Computed values

Formula  Case  Functional  Remark  Result
the reaction SiBrI3* → SiI3* + Br* on Si/Ti-terminated C54-TiSi2(131) (axes a < b < c)  -  r2SCAN+rVV10//rev-vdW-DF2  the same calculation in rev-vdW-DF2 missed its lab check; it probably has a faster way to split; only an estimate, as no saddle converged; a reactant or product has no intact minimum  energy of the transition state relative to the gas-phase reactant -2.70 eV
the reaction H2O* → OH* + H* on Mo(321) precovered with 3.0 (CH3)3CN per nm²  1.67 nm² cell  RPBE//rev-vdW-DF2  the layer has a lower arrangement that the search missed; counts from the reactant's rearranged layer; the top may be too high, as its layer is in a higher form than the reactant's; the search may have missed a lower arrangement of the layer; any barrier to entering the layer is left out  energy of the transition state relative to the gas-phase reactant 0.58 eV
reaction HCOOH* → HCOO* + H* on Ru(0001) precovered with 2.9 TMM per nm²  1.02 nm² cell, tmm: trimethylenemethane  optB88-vdW//rev-vdW-DF2  the same calculation in rev-vdW-DF2 missed its lab check on clean surfaces' barriers; the barrier may be too high, as the path starts above the reactants' lowest state; any barrier to entering the layer is left out  energy of the transition state relative to the gas-phase reactant -0.04 eV
CH3CH2OH* → CH3CH2O* + H* on EtCp-precovered Rh(111) (1.9 EtCp/nm²)  1.57 nm² cell  r2SCAN+rVV10//rev-vdW-DF2  the same calculation in rev-vdW-DF2 missed its lab check on clean surfaces' barriers; any barrier to entering the layer is left out; the slab's lower magnetic state isn't used  energy of the transition state relative to the gas-phase reactant -0.06 eV
elementary step SiH3CH3* → CH3* + SiH3* on the Si-terminated tetragonal MoSi2(112) slab bearing 9.7 CO species per nm²  1.24 nm² cell  r2SCAN+rVV10//rev-vdW-DF2  the same calculation in rev-vdW-DF2 missed its lab check on clean surfaces' barriers; the layer has a lower arrangement that the search missed; the barrier may be too high, as the path starts above the reactants' lowest state; the surface itself rearranges; counts from the reactant's rearranged layer; the top may be too high, as its layer is in a higher form than the reactant's; may include a further rebuilding of the surface; only an estimate, as no saddle converged  energy of the transition state relative to the gas-phase reactant 2.48 eV
reaction NiCp(NO)* → Ni(Cp)* + NO* on Ni/Si-terminated NiSi(111) precovered with 5.2 CH3 per nm²  1.16 nm² cell  RPBE//rev-vdW-DF2  the layer rearranges into a higher form than its reference, and a lower one may exist  energy of the transition state relative to the gas-phase reactant 1.73 eV; energy of the transition state less that on the clean surface, both relative to the gas 2.75 eV